| Formula | Symmetry | Theory | Result | lab value |
|---|---|---|---|---|
| C23H28N2O5 | C2, no. 5 | r2SCAN+rVV10 | compression modulus 10 GPa | - |
| Ba4OCl6 | P63mc, no. 186 | r2SCAN+rVV10 | rigidity modulus 13.0 GPa; Young's modulus (Y) 34.6 GPa; Poisson coefficient 0.34; ρ 4.01 g/cc; K 33.9 GPa; universal anisotropy factor A_U 0.14 | density 3.98 g/cm³ (single crystal, directly measured density, direct density measurement) |